Computed values

Compound & System & Theory & Remark & Result \\
\hline
hydroxylated ($\bar{1}$11) surface of monoclinic ZrO$_2$, with 4.5 bridging OH groups per nm² & reaction [C2H3O2]* + Hf(NMe2)4 → NMe2* + [C2H3O2]Hf(NMe2)3* (Hf(NMe2)4 = tetrakis(dimethylamido)hafnium) at a full inhibitor layer of acetic acid (bound by AcOH + OH* → C2H3O2* + H2O; 4.5 per nm²), less one molecule per cell,, in-plane cell area 1.33 nm², pressure of the gas 10 Pa & transition-state theory on HSE06-D3(BJ)//r2SCAN+rVV10 & not checked against measurements; an unconfirmed saddle; in the adsorbed product the ligand only bridges to the surface; the product can fall back, so it assumes a further step that takes 1 s; with estimated vibrations & log10 of the net rate per site in s⁻¹, ignoring competing reactions (150 °C) -14.7; log10 of the net rate per site in s⁻¹, ignoring competing reactions (250 °C) -16.0; log10 of the net rate per site in s⁻¹, ignoring competing reactions (350 °C) -16.8 \\
BCl3 adsorbed on bare TiN(111), ending in Ti & coverage 1.08 per nm², intact & r2SCAN+rVV10 & the slab's magnetism is unchecked; the slab's magnetism is probably much exaggerated; at best metastable, as a reacted form is lower in r2SCAN+rVV10 & net Bader charge on the adsorbate -1.36 e; work function change on adsorption -0.36 eV; magnitude of the adsorbate's Hirshfeld spin moment 0.39 μB \\